{"compound": "N2(a) → 2 N(a) over Mo(110)", "method": "rev-vdW-DF2", "N···N distance in the TS, breaking bond [Å]": 1.82, "imaginary frequency of the transition state (magnitude, rigid slab) [cm⁻¹]": 495, "net QTAIM charge on the adsorbate in the transition state [e]": -1.79, "ΔZPE‡ (forward) [eV]": -0.05}
{"compound": "surface reaction N2(ads) → 2 N(ads) on Si-terminated PtSi(011) (lattice constants b < a < c)", "method": "rev-vdW-DF2", "remark": "a structure isn't fully relaxed; the surface itself rearranges; a much lower path may exist", "N···N distance in the TS, breaking bond [Å]": 2.33, "imaginary frequency of the transition state (magnitude, rigid slab) [cm⁻¹]": 331, "net QTAIM charge on the adsorbate in the transition state [e]": -2.79, "ΔZPE‡ (forward) [eV]": -0.02}